Relaxed structures from a DFT study of CH2C(CH2)NCHC adsorbed on Si-terminated NiSi2(111) precovered with 15.6 Si per nm²

They can include metastable forms and reference structures, such as a clean host or a free molecule. Learned potentials proposed many of the starting structures, and made any amorphous part.

A slab (C5H5NNi36Si90), relaxed in rev-vdW-DF2 with the first 54 atoms held:
137
Lattice="11.5344 0 0 -5.7672 9.9891 0 0 0 30" pbc="T T F"
Si 0 2.22 6
Si 3.845 2.22 6
Si 7.69 2.22 6
Si -1.922 5.55 6
Si 1.922 5.55 6
Si 5.767 5.55 6
Si -3.845 8.879 6
Si 0 8.879 6
Si 3.845 8.879 6
Ni 1.922 1.11 6.785
Ni 5.767 1.11 6.785
Ni 9.612 1.11 6.785
Ni 0 4.44 6.785
Ni 3.845 4.44 6.785
Ni 7.69 4.44 6.785
Ni -1.922 7.769 6.785
Ni 1.922 7.769 6.785
Ni 5.767 7.769 6.785
Si 0 0 7.57
Si 3.845 0 7.57
Si 7.69 0 7.57
Si -1.922 3.33 7.57
Si 1.922 3.33 7.57
Si 5.767 3.33 7.57
Si -3.845 6.659 7.57
Si 0 6.659 7.57
Si 3.845 6.659 7.57
Si 1.922 1.11 9.139
Si 5.767 1.11 9.139
Si 9.612 1.11 9.139
Si 0 4.44 9.139
Si 3.845 4.44 9.139
Si 7.69 4.44 9.139
Si -1.922 7.769 9.139
Si 1.922 7.769 9.139
Si 5.767 7.769 9.139
Ni 0 0 9.924
Ni 3.845 0 9.924
Ni 7.69 0 9.924
Ni -1.922 3.33 9.924
Ni 1.922 3.33 9.924
Ni 5.767 3.33 9.924
Ni -3.845 6.659 9.924
Ni 0 6.659 9.924
Ni 3.845 6.659 9.924
Si 0 2.22 10.709
Si 3.845 2.22 10.709
Si 7.69 2.22 10.709
Si -1.922 5.55 10.709
Si 1.922 5.55 10.709
Si 5.767 5.55 10.709
Si -3.845 8.879 10.709
Si 0 8.879 10.709
Si 3.845 8.879 10.709
Si -1.894 3.323 12.277
Si 1.952 3.326 12.27
Si 5.793 3.32 12.262
Si -3.81 6.646 12.277
Si 3.873 6.613 12.278
Si 0.019 6.651 12.283
Si -5.738 9.966 12.286
Si -1.897 9.983 12.285
Si 1.94 9.975 12.276
Ni 0.048 2.216 13.048
Ni 3.857 8.823 13.022
Ni 3.872 2.223 13.059
Ni 7.7 2.223 13.055
Ni -1.898 5.535 13.092
Ni 1.936 5.534 13.104
Ni 5.819 5.521 13.075
Ni -3.813 8.863 13.082
Ni 0.024 8.878 13.089
Si 9.636 1.084 13.703
Si 5.79 7.745 13.835
Si 1.963 1.106 13.851
Si 5.788 1.121 13.864
Si 0.011 4.415 13.888
Si 3.884 4.437 13.863
Si 7.73 4.42 13.913
Si -1.893 7.756 13.895
Si 1.939 7.756 13.879
Si 0.028 2.2 15.414
Si 3.888 2.243 15.41
Si 7.756 2.217 15.42
Si 1.932 5.519 15.447
Si 5.847 5.522 15.429
Si 3.861 8.804 15.364
Si -3.805 8.879 15.442
Si 0.044 8.913 15.443
Si -1.894 5.521 15.452
Ni 9.66 1.01 15.932
Ni 1.998 1.094 16.201
Ni 5.797 1.127 16.224
Ni 3.906 4.453 16.219
Ni 5.795 7.732 16.182
Ni -0.029 4.353 16.301
Ni 7.787 4.381 16.33
Ni 1.935 7.745 16.297
Ni -1.867 7.762 16.29
Si -0.009 0.025 16.849
Si 0.028 6.614 16.849
Si 7.8 0.052 16.879
Si 1.978 3.321 16.92
Si 3.902 0.015 16.993
Si 5.803 3.334 16.972
Si -3.81 6.668 16.963
Si 3.883 6.668 16.977
Si 9.652 3.048 17.111
Si 5.709 8.022 18.549
Si 1.972 1.377 18.624
Si -0.025 4.891 18.634
Si 5.759 1.406 18.659
Si 3.847 4.727 18.655
Si 7.59 4.766 18.656
Si -1.877 8.058 18.728
Si 2.031 8.076 18.696
Si 0.016 0.257 19.313
Si 7.816 0.399 19.291
Si 9.754 1.758 19.271
Si 1.87 3.652 19.45
Si -3.936 7.045 19.501
Si 3.868 0.334 19.641
Si 5.735 3.626 19.644
Si 0.146 7.054 19.647
Si 3.909 6.939 19.673
Si -2.012 4.618 19.953
C -1.467 2.977 20.615
C -0.525 3.078 21.619
C -1.96 5.567 21.627
C 0.297 6.671 21.582
H -2.309 6.604 21.655
C -0.494 5.436 21.829
H 1.368 6.523 21.79
N 0.092 4.271 21.961
H -0.066 2.192 22.076
H -0.088 7.542 22.136
H -2.557 4.933 22.303

A slab (C5H5NNi36Si90), relaxed in rev-vdW-DF2 with the first 54 atoms held:
137
Lattice="11.5344 0 0 -5.7672 9.9891 0 0 0 30" pbc="T T F"
Si 0 2.22 6
Si 3.845 2.22 6
Si 7.69 2.22 6
Si -1.922 5.55 6
Si 1.922 5.55 6
Si 5.767 5.55 6
Si -3.845 8.879 6
Si 0 8.879 6
Si 3.845 8.879 6
Ni 1.922 1.11 6.785
Ni 5.767 1.11 6.785
Ni 9.612 1.11 6.785
Ni 0 4.44 6.785
Ni 3.845 4.44 6.785
Ni 7.69 4.44 6.785
Ni -1.922 7.769 6.785
Ni 1.922 7.769 6.785
Ni 5.767 7.769 6.785
Si 0 0 7.57
Si 3.845 0 7.57
Si 7.69 0 7.57
Si -1.922 3.33 7.57
Si 1.922 3.33 7.57
Si 5.767 3.33 7.57
Si -3.845 6.659 7.57
Si 0 6.659 7.57
Si 3.845 6.659 7.57
Si 1.922 1.11 9.139
Si 5.767 1.11 9.139
Si 9.612 1.11 9.139
Si 0 4.44 9.139
Si 3.845 4.44 9.139
Si 7.69 4.44 9.139
Si -1.922 7.769 9.139
Si 1.922 7.769 9.139
Si 5.767 7.769 9.139
Ni 0 0 9.924
Ni 3.845 0 9.924
Ni 7.69 0 9.924
Ni -1.922 3.33 9.924
Ni 1.922 3.33 9.924
Ni 5.767 3.33 9.924
Ni -3.845 6.659 9.924
Ni 0 6.659 9.924
Ni 3.845 6.659 9.924
Si 0 2.22 10.709
Si 3.845 2.22 10.709
Si 7.69 2.22 10.709
Si -1.922 5.55 10.709
Si 1.922 5.55 10.709
Si 5.767 5.55 10.709
Si -3.845 8.879 10.709
Si 0 8.879 10.709
Si 3.845 8.879 10.709
Si -1.9 3.315 12.268
Si 1.977 3.305 12.269
Si 5.765 3.329 12.282
Si 0.037 6.641 12.291
Si 3.89 6.63 12.266
Si -3.846 6.664 12.287
Si -5.723 9.957 12.264
Si -1.885 9.969 12.294
Si 1.952 9.965 12.286
Ni 0.058 2.186 13.025
Ni 7.689 2.224 13.02
Ni -1.929 5.539 13.022
Ni 3.901 8.831 13.05
Ni 3.866 2.193 13.104
Ni 1.995 5.521 13.058
Ni 5.778 5.541 13.129
Ni -3.82 8.889 13.104
Ni 0.05 8.852 13.105
Si 9.636 1.091 13.665
Si 0.032 4.427 13.684
Si -1.903 7.749 13.843
Si 1.961 1.101 13.941
Si 5.798 1.097 13.875
Si 7.703 4.424 13.869
Si 1.993 7.726 13.854
Si 5.82 7.753 13.937
Si 3.888 4.392 13.956
Si 0.077 2.188 15.389
Si 7.709 2.213 15.366
Si -1.918 5.52 15.366
Si 2.02 5.461 15.44
Si 3.947 8.838 15.413
Si 3.888 2.176 15.492
Si 5.788 5.524 15.507
Si 0.107 8.809 15.466
Si -3.806 8.892 15.482
Ni 9.613 1.104 15.882
Ni 0.009 4.441 15.908
Ni 5.851 1.066 16.243
Ni -1.891 7.723 16.185
Ni 2.044 7.696 16.197
Ni 7.706 4.41 16.262
Ni 1.937 1.137 16.381
Ni 3.874 4.333 16.398
Ni 5.848 7.803 16.364
Si -1.819 3.264 16.715
Si 0.073 6.553 16.819
Si -1.833 9.928 16.916
Si 2.087 9.962 16.856
Si 11.42 0.091 16.965
Si -3.76 6.607 17.019
Si 3.952 6.59 17
Si 5.866 3.24 17.076
Si 1.787 3.428 17.099
Si -1.645 7.504 18.582
Si 2.323 0.841 18.653
Si 6.233 0.958 18.677
Si 8.053 4.196 18.667
Si 2.333 7.569 18.654
Si 4.273 4.096 18.847
Si 6.176 7.508 18.791
Si -1.417 3.064 19.02
Si 10.451 0.702 19.111
Si 0.642 4.184 19.143
Si 0.358 6.48 19.275
Si 2.489 9.807 19.317
Si -1.431 9.693 19.374
Si 4.229 6.369 19.593
Si -3.418 6.336 19.713
Si 6.287 3.091 19.791
Si -4.952 9.568 19.968
Si 2.927 2.555 20.141
C 1.438 3.506 20.645
H 4.023 0.879 21.831
C 3.221 1.624 21.823
C 0.727 3.094 21.759
C -4.222 9.597 21.792
H -3.354 8.926 21.854
C 1.854 1.048 22.049
H -0.108 3.679 22.167
N 0.825 1.828 22.255
H -5.025 9.244 22.456
H 3.432 2.419 22.557

A slab (Ni36Si90), relaxed in rev-vdW-DF2 with the first 54 atoms held:
126
Lattice="11.5344 0 0 -5.7672 9.9891 0 0 0 30" pbc="T T F"
Si 0 2.22 6
Si 3.845 2.22 6
Si 7.69 2.22 6
Si -1.922 5.55 6
Si 1.922 5.55 6
Si 5.767 5.55 6
Si -3.845 8.879 6
Si 0 8.879 6
Si 3.845 8.879 6
Ni 1.922 1.11 6.785
Ni 5.767 1.11 6.785
Ni 9.612 1.11 6.785
Ni 0 4.44 6.785
Ni 3.845 4.44 6.785
Ni 7.69 4.44 6.785
Ni -1.922 7.769 6.785
Ni 1.922 7.769 6.785
Ni 5.767 7.769 6.785
Si 0 0 7.57
Si 3.845 0 7.57
Si 7.69 0 7.57
Si -1.922 3.33 7.57
Si 1.922 3.33 7.57
Si 5.767 3.33 7.57
Si -3.845 6.659 7.57
Si 0 6.659 7.57
Si 3.845 6.659 7.57
Si 1.922 1.11 9.139
Si 5.767 1.11 9.139
Si 9.612 1.11 9.139
Si 0 4.44 9.139
Si 3.845 4.44 9.139
Si 7.69 4.44 9.139
Si -1.922 7.769 9.139
Si 1.922 7.769 9.139
Si 5.767 7.769 9.139
Ni 0 0 9.924
Ni 3.845 0 9.924
Ni 7.69 0 9.924
Ni -1.922 3.33 9.924
Ni 1.922 3.33 9.924
Ni 5.767 3.33 9.924
Ni -3.845 6.659 9.924
Ni 0 6.659 9.924
Ni 3.845 6.659 9.924
Si 0 2.22 10.709
Si 3.845 2.22 10.709
Si 7.69 2.22 10.709
Si -1.922 5.55 10.709
Si 1.922 5.55 10.709
Si 5.767 5.55 10.709
Si -3.845 8.879 10.709
Si 0 8.879 10.709
Si 3.845 8.879 10.709
Si -1.902 3.313 12.277
Si 1.943 3.313 12.277
Si 5.788 3.313 12.277
Si -3.824 6.643 12.277
Si 0.021 6.643 12.277
Si 3.865 6.643 12.277
Si -5.746 9.972 12.277
Si -1.902 9.973 12.277
Si 1.943 9.972 12.277
Ni 0.02 2.202 13.067
Ni 3.865 2.204 13.067
Ni 7.709 2.203 13.067
Ni -1.902 5.532 13.067
Ni 1.942 5.533 13.067
Ni 5.787 5.533 13.066
Ni -3.824 8.862 13.067
Ni 0.02 8.862 13.067
Ni 3.865 8.862 13.067
Si 1.943 1.092 13.863
Si 5.787 1.092 13.863
Si 9.632 1.092 13.863
Si 0.021 4.422 13.863
Si 3.865 4.423 13.863
Si 7.71 4.422 13.863
Si -1.902 7.751 13.864
Si 1.943 7.752 13.863
Si 5.788 7.752 13.863
Si 0.036 2.19 15.418
Si 3.881 2.191 15.419
Si 7.725 2.19 15.418
Si -1.886 5.521 15.418
Si 1.959 5.52 15.418
Si 5.803 5.52 15.418
Si -3.809 8.85 15.418
Si 0.036 8.85 15.418
Si 3.881 8.85 15.418
Ni 1.966 1.076 16.225
Ni 5.81 1.077 16.225
Ni 9.655 1.076 16.224
Ni 0.043 4.406 16.225
Ni 3.888 4.407 16.225
Ni 7.733 4.406 16.225
Ni -1.879 7.737 16.226
Ni 1.966 7.736 16.225
Ni 5.81 7.735 16.225
Si -1.883 3.297 16.969
Si 1.962 3.298 16.969
Si 5.807 3.299 16.97
Si -3.805 6.628 16.969
Si 0.04 6.628 16.969
Si 3.884 6.628 16.97
Si -5.728 9.957 16.97
Si -1.883 9.958 16.97
Si 1.961 9.958 16.97
Si 1.868 1.122 18.638
Si 5.711 1.122 18.638
Si 9.557 1.123 18.638
Si -0.056 4.452 18.637
Si 3.79 4.455 18.638
Si 7.635 4.452 18.637
Si -1.978 7.782 18.638
Si 1.868 7.782 18.637
Si 5.711 7.781 18.638
Si 3.793 0.009 19.593
Si 7.638 0.01 19.59
Si 11.483 0.01 19.59
Si 1.871 3.34 19.588
Si 5.715 3.34 19.589
Si 9.56 3.34 19.591
Si -0.051 6.669 19.589
Si 3.792 6.67 19.593
Si 7.638 6.669 19.59
